Computed values

SrHgSnS4 (space group Ama2) by r2SCAN+rVV10 -> D_calc 4.92 g cm⁻³, signed distance to the hull of all other phases (positive above) 18 meV/atom, cohesion energy 3.64 eV per atom [experiment: SrHgSnS4 (orthorhombic): density 4.966 g/cm³ (calculated from X-ray cell)]
AlNbO4 (space group Cmcm) by PBE -> D_calc 4.17 g cm⁻³, signed distance to the hull of all other phases (positive above) 140 meV/atom, cohesion energy 6.51 eV per atom
SrPtF6 (space group R-3m) by r²SCAN -> D_calc 6.19 g cm⁻³, cohesion energy 4.22 eV per atom
TaIBr4 (space group C2/m) by r2SCAN+D4 -> D_calc 5.05 g cm⁻³, signed distance to the hull of all other phases (positive above) 6 meV/atom
BaMnO2 (space group Cmcm) by r2SCAN+rVV10 -> D_calc 6.03 g cm⁻³, cohesion energy 5.30 eV per atom, DOS(E_F) 0.04 per eV per atom
Sr3BrF5 (space group Cmcm) by PBE -> D_calc 4.44 g cm⁻³, signed distance to the hull of all other phases (positive above) 62 meV/atom, cohesion energy 4.92 eV per atom
Np4Se7S3 (space group Pm) by r²SCAN -> D_calc 8.41 g cm⁻³, signed distance to the hull of all other phases (positive above) 21 meV/atom, cohesion energy 4.63 eV per atom, DOS(E_F) 0.56 per eV per atom
Li2Al3O5 (space group P-3m1) by r²SCAN -> D_calc 3.45 g cm⁻³, signed distance to the hull of all other phases (positive above) 29 meV/atom, cohesion energy 5.72 eV per atom, DOS(E_F) 0.00 per eV per atom